formula & case & method & remark & result \\
\hline
chlorine-doped 2H-WS$_{2}$ (P63/mmc) at a doping level of 7.7×10²⁰ atoms/cm³ (2.08% S-site substitution) & bulk vdW solid, neutral dopant array, undoped-host lattice parameters from r2SCAN+rVV10, site point group 3m, SOC off & TASK on r²SCAN+rVV10 geometries & not checked against measurements; another form is close in energy, and other methods may prefer it; its carriers are neither clearly free nor bound & supercell magnetic moment per dopant atom 0.75 Bohr magnetons; atom-resolved magnetic moment M(Cl) 0.03 Bohr magnetons; contribution of Cl's neighbours to the magnetic moment 0.53 Bohr magnetons \\
Si$_{3}$Ge:N (P-4m2, [N] = 3.8×10²⁰ cm⁻³, 3.12% of Ge sites) & ordered alloy, periodic neutral dopants, undoped r2SCAN lattice, site symmetry m, no SOC & r2SCAN meta-GGA & not checked against measurements; another form is close in energy, and other methods may prefer it & supercell magnetic moment per dopant atom 1 Bohr magnetons; atom-resolved magnetic moment M(N) 0.06 Bohr magnetons; contribution of N's neighbours to the magnetic moment 0.23 Bohr magnetons \\
AlAs (F-43m) with Ge on 6.25% of the Al sites (1.4×10²¹ cm⁻³) & periodic array of neutral dopants, at the undoped r2SCAN lattice, no spin-orbit coupling & r2SCAN meta-GGA & not checked against measurements; its carriers are neither clearly free nor bound & supercell magnetic moment per dopant atom 0.74 Bohr magnetons; atom-resolved magnetic moment M(Ge) 0.12 Bohr magnetons; contribution of Ge's neighbours to the magnetic moment 0.19 Bohr magnetons \\
Zn$_{2}$SnO$_{4}$ (P$_{4122}$), with 25% of Sn replaced by W (3.1 × 10^21 cm^-3) & neutral dopants on a regular lattice, r2SCAN cell of the dopant-free crystal, SOC off & LAK on r²SCAN geometries & not checked against measurements; dopant states pin the Fermi level, so the carrier count is an estimate & supercell magnetic moment per dopant atom 1.99 Bohr magnetons; atom-resolved magnetic moment M(W) 1.56 Bohr magnetons; contribution of W's neighbours to the magnetic moment 0.08 Bohr magnetons \\
Ta-substituted β-Ga$_{2}$O$_{3}$ (C2/m, Ta on Ga sites, Ta/(Ta+Ga) = 8.33 at.%, 3.2×10²¹ cm⁻³) & neutral dopant in a periodic supercell, site coordinated by 6 O, undoped r2SCAN lattice parameters, C$_{s}$ site symmetry, without SOC & TASK on r²SCAN geometries & not checked against measurements; dopant states pin the Fermi level, so the carrier count is an estimate & supercell magnetic moment per dopant atom 1.61 Bohr magnetons; atom-resolved magnetic moment M(Ta) 1.18 Bohr magnetons; contribution of Ta's neighbours to the magnetic moment -0.09 Bohr magnetons \\